Computed values

r2SCAN+rVV10 run on C5H4LiNO3S (P-1) finished: elastic constant (C44) = 8.5 GPa, elastic constant (C55) = 8.7 GPa, elastic constant (C66) = 9.8 GPa, elastic constant (C14) = 2.1 GPa, elastic constant (C15) = -5.3 GPa, elastic constant (C16) = -3.4 GPa
r2SCAN+rVV10 run on K2Sn2S5 (C2/c) finished: elastic constant (C44) = 17.7 GPa, elastic constant (C55) = 20.7 GPa, elastic constant (C66) = 23.6 GPa, elastic constant (C15) = 0.2 GPa, elastic constant (C25) = 1.1 GPa, elastic constant (C35) = 0.7 GPa